- reduced-density amorphous InGaZnO4 (ρ = 5.53 g cm⁻³), O atom (bonded to 2 Ga at 1.77 to 1.78 Å), undefected host, quenched structure no. 7: r2SCAN with semicore states (remark: such values missed their lab check; a learned potential made the glass) nuclear quadrupole coupling constant C_Q of ¹⁷O 5.02 MHz